DFT results

| Compound | Symmetry | System | Theory | Theoretical VBM–CBM gap [eV] |
|---|---|---|---|---|
| PdAu4In | No. 12 | (100) surface, 8.7 Å film | r2SCAN+SOC | 0.0 |
| Y3Se2 | R-3c | (11-20) surface, 13.7 Å film | PBEsol | 0.0 |
| Fr2Ni3S4 | Fmmm | - | r2SCAN+rVV10 | 1.1 |
| CsInBr2 | No. 15 | (001) surface, 6.7 Å film | HSE06 | 3.1 |